We ran LAK on CSe2 (P-3m1) (remark: doubtful: it includes the strain energy of another functional's geometry) and found that its energy difference ΔE with respect to the Pnma phase is 1049 meV atom⁻¹.
When NbNiSi (Imm2) is calculated with RPA@r2SCAN, the energy difference ΔE with respect to the Pnma phase is 72.31 meV atom⁻¹.